DFT results

Task: estimate the DFT-r2SCAN result for the recoil ejection of AlF from the surface of initially clean Al(110) surface with F at a coverage of 6.7 × 10¹⁴ cm⁻² (kick along the outward normal to the group AlF as a whole with ligands that it shared with its neighbours, which has 7 Al-Al and 1 F-Al bonds to the surface and whose Al lies 3.85 Å below the highest atom, 0.90 nm² cell at 0 K).
Answer: mean length of its Al-Al bonds to the surface before the kick 2.81 angstrom, bond length d_F–Al to the substrate before the impulse 1.82 angstrom, Al–F distance inside the group before the recoil kick 1.83 angstrom, sum of Bader charges over the group's atoms prior to recoil -0.48 e, q_Bader of the kicked Al (before the kick) 0.44 e and average QTAIM charge of the Al atoms directly bonded to it before the impulse 0.39 e